{"formula": "LaGe/SiGe(100) Schottky junction", "xc": "r²SCAN with HSE06 band edges", "n-type Schottky barrier height [eV]": 0.438, "p-type Schottky barrier height [eV]": 0.596}
{"formula": "Hf5Ge3(10-11)/CoSi2(110) interface, fit 3", "xc": "r²SCAN+rVV10", "interface separation energy [J/m^2]": 3.36, "shortest nearest-neighbor distance across the interface [Å]": 2.39, "junction contact potential [eV]": -1.34}
{"formula": "AgInS2(101)/CuAlSe2(103) interface", "xc": "r²SCAN+rVV10", "interface separation energy [J/m^2]": 0.715, "shortest nearest-neighbor distance across the interface [Å]": 2.22, "interface dipole [eV]": 0.223}
{"formula": "Zr5Si3 on InGaP2(110)", "xc": "r²SCAN with HSE06 band edges", "remark": "this method failed a lab check: a barrier's change between two contacts on one III–V crystal; this method failed a lab check: a barrier's change between two nitrides or other such compounds on Si or Ge", "n-type Schottky barrier height [eV]": 0.567, "p-type Schottky barrier height [eV]": 1.17}
{"formula": "Si(110) with a NaCl(100) overlayer, fit 3", "xc": "r²SCAN+rVV10 with HSE06 band edges", "valence band offset ΔEv (positive if lower in Si) [eV]": -2.39, "conduction band offset ΔEc (positive if lower in Si) [eV]": 3.18}
{"formula": "a-Al0.5P0.5O1.22N0.52/GaN", "xc": "r²SCAN with hybrid band edges", "remark": "a learned potential made the glass", "hole injection barrier [eV]": 0.465}
{"formula": "ScOBr/WSe2 van der Waals heterostructure", "xc": "HSE06 with r²SCAN's spin-orbit shift", "calculated Eg(WSe2) [eV]": 1.72, "calculated Eg(ScOBr) [eV]": 4.83}
{"formula": "hexagonal NbN(10-10)/In4Se3(010) interface", "xc": "r²SCAN+rVV10 with HSE06 band edges", "remark": "this method failed a lab check: a barrier's change between two metals on one substrate", "n-type Schottky barrier height [eV]": 0.830, "p-type Schottky barrier height [eV]": -0.207}
{"formula": "rhombohedral Y8CN3", "sg": "R-3m, no. 166", "xc": "DFT-r2SCAN", "mass density [g cm⁻³]": 4.89, "energy relative to competing phases [meV atom⁻¹]": 51, "crystal binding energy relative to isolated atoms [eV per atom]": 5.61, "density of states at the Fermi energy [per eV per atom]": 0.47}
{"formula": "Zr(0001)/LaCrO3(110) interface", "xc": "r²SCAN+rVV10", "shortest nearest-neighbor distance across the interface [Å]": 2.08, "interface dipole [eV]": 1.42}
{"formula": "Ta(110)/Ca3WO6(10-1) interface", "xc": "r²SCAN+rVV10", "remark": "this method failed a lab check: work of separation", "interface separation energy [J/m^2]": 2.53}
{"formula": "NaBr(100) with a MgO(100) overlayer", "xc": "r²SCAN+rVV10 with HSE06 band edges", "valence band offset ΔEv (positive if lower in NaBr) [eV]": 1.07, "conduction band offset ΔEc (positive if lower in NaBr) [eV]": 2.42}